Calculated properties

CsPbBr3 (010) [Pnma] covered by Cu (111) [Fm-3m] by r²SCAN+rVV10 (remark: this method failed a lab check: work of separation) -> interface separation energy 0.782 J/m2
MnIr (101) [P4/mmm] covered by SrAg5 (10-10) [P6/mmm] by r²SCAN+rVV10 -> interface separation energy 2.47 J/m2, shortest distance across the interface 2.68 Å, ΔΦ (film relative to the substrate) -0.875 eV
P42/mnm GeO2(101) on R-3 MgTiO3(0001) by r²SCAN+rVV10 -> interface separation energy 0.877 J/m2, shortest distance across the interface 2.05 Å, interface dipole potential -0.163 eV
ZnS (100) [F-43m] covered by Bi2TeO6 (010) [Cmce] by r²SCAN+rVV10 -> interface separation energy 1.64 J/m2, shortest distance across the interface 2.00 Å, interface dipole potential -1.64 eV